DFT results

- MoSi2-type AlAu2 in I4/mmm: DFT (LDA) calculated bandgap 0.00 eV; vs experimental value: AlAu2 (phase not stated): band gap = 0 eV (metallic, no gap)
- cobalt phosphosulfide in Pmn21: hybrid DFT (HSE06) calculated bandgap 1.16 eV; vs experimental value: CoPS (pyrite-type derivative, tetragonal): band gap = 0.4 eV (298 K)
- Y2Ni2Ga in Immm, +0.75% biaxial strain in the (001) plane: hybrid DFT (HSE06) calculated bandgap 0.00 eV
- BaGaOP in P3m1: B1WC calculated bandgap 2.49 eV